crystal & space group & functional & result \\
\hline
lithium actinium molybdenum oxide (LiAc$_{2}$MoO$_{6}$) & P2$_{1}$/c & r2SCAN+U & Li-site V$_{zz}$ -0.062 ×10²¹ V/m²; asymmetry parameter of the electric field gradient at Li 0.90; modulus of the lithium nuclear quadrupole coupling e²Qq/h 0.060 MHz; highest ν$_{NQR}$(Li) 0.034 MHz; Ac-site V$_{zz}$ -20.0 ×10²¹ V/m²; asymmetry parameter of the electric field gradient at Ac 0.41 \\
Hf$_{2}$FeRu intermetallic & P4/mmm & r²SCAN & Hf-site V$_{zz}$ 0.85 ×10²¹ V/m²; asymmetry parameter of the electric field gradient at Hf 0.00; modulus of the hafnium nuclear quadrupole coupling e²Qq/h 69.0 MHz; highest ν$_{NQR}$(Hf) 14.8 MHz; Fe-site V$_{zz}$ 0.38 ×10²¹ V/m²; asymmetry parameter of the electric field gradient at Fe 0.00 \\
PdAu$_{6}$Al$_{2}$ intermetallic & C2/m & r²SCAN & Pd-site V$_{zz}$ -5.92 ×10²¹ V/m²; asymmetry parameter of the electric field gradient at Pd 0.15; modulus of the palladium nuclear quadrupole coupling e²Qq/h 94.4 MHz; highest ν$_{NQR}$(Pd) 28.2 MHz; Al-site V$_{zz}$ 0.64 ×10²¹ V/m²; asymmetry parameter of the electric field gradient at Al 0.78 \\
rhodium zinc germanide (Rh$_{3}$Zn$_{2}$Ge$_{2}$) & R$\bar{3}$m & r²SCAN & Zn-site V$_{zz}$ -3.83 ×10²¹ V/m²; asymmetry parameter of the electric field gradient at Zn 0.00; modulus of the zinc nuclear quadrupole coupling e²Qq/h 11.3 MHz; highest ν$_{NQR}$(Zn) 3.39 MHz; Ge-site V$_{zz}$ 11.2 ×10²¹ V/m²; asymmetry parameter of the electric field gradient at Ge 0.00 \\
LaCo2Sn2 & P4/nmm & r²SCAN & La-site V$_{zz}$ 2.72 ×10²¹ V/m²; asymmetry parameter of the electric field gradient at La 0.50; modulus of the lanthanum nuclear quadrupole coupling e²Qq/h 13.5 MHz; highest ν$_{NQR}$(La) 2.83 MHz \\
Tl$_{2}$ThAs$_{2}$O$_{6}$ & C2/m & r2SCAN+rVV10 & As-site V$_{zz}$ -25.6 ×10²¹ V/m²; asymmetry parameter of the electric field gradient at As 0.01; modulus of the arsenic nuclear quadrupole coupling e²Qq/h 193 MHz; highest ν$_{NQR}$(As) 96.4 MHz \\
Y$_{3}$AuZn$_{2}$ intermetallic & P4/mmm & r²SCAN & Zn-site V$_{zz}$ 0.76 ×10²¹ V/m²; asymmetry parameter of the electric field gradient at Zn 0.00; modulus of the zinc nuclear quadrupole coupling e²Qq/h 2.23 MHz; highest ν$_{NQR}$(Zn) 0.670 MHz \\
KVP$_{4}$O$_{12}$ & C2/m & r2SCAN+U & K-site V$_{zz}$ -0.99 ×10²¹ V/m²; asymmetry parameter of the electric field gradient at K 0.99; modulus of the potassium nuclear quadrupole coupling e²Qq/h 1.44 MHz; highest ν$_{NQR}$(K) 0.829 MHz; V-site V$_{zz}$ -8.02 ×10²¹ V/m²; asymmetry parameter of the electric field gradient at V 0.23 \\
MgHf$_{2}$Cu$_{2}$ intermetallic & P4/mbm & r²SCAN & Mg-site V$_{zz}$ 1.23 ×10²¹ V/m²; asymmetry parameter of the electric field gradient at Mg 0.00; modulus of the magnesium nuclear quadrupole coupling e²Qq/h 5.91 MHz; highest ν$_{NQR}$(Mg) 1.77 MHz; Hf-site V$_{zz}$ 16.5 ×10²¹ V/m²; asymmetry parameter of the electric field gradient at Hf 0.32 \\
K$_{2}$SeCl$_{4}$ & I4/mmm & r2SCAN+rVV10 & K-site V$_{zz}$ -0.119 ×10²¹ V/m²; asymmetry parameter of the electric field gradient at K 0.00; modulus of the potassium nuclear quadrupole coupling e²Qq/h 0.174 MHz; highest ν$_{NQR}$(K) 0.087 MHz; Se-site V$_{zz}$ -109 ×10²¹ V/m²; asymmetry parameter of the electric field gradient at Se 0.00 \\
silver gold tin telluride (Ag$_{2}$AuSnTe$_{4}$) & I$\bar{4}$2m & r2SCAN+rVV10 & Ag-site V$_{zz}$ -2.35 ×10²¹ V/m²; asymmetry parameter of the electric field gradient at Ag 0.00; Sn-site V$_{zz}$ -0.44 ×10²¹ V/m²; asymmetry parameter of the electric field gradient at Sn 0.00; Te-site V$_{zz}$ 36.5 ×10²¹ V/m²; asymmetry parameter of the electric field gradient at Te 0.42 \\
neodymium nickel oxide (Nd$_{2}$NiO$_{4}$) & Cmce & r2SCAN+U & Ni-site V$_{zz}$ 10.1 ×10²¹ V/m²; asymmetry parameter of the electric field gradient at Ni 0.03; modulus of the nickel nuclear quadrupole coupling e²Qq/h 39.5 MHz; highest ν$_{NQR}$(Ni) 19.8 MHz \\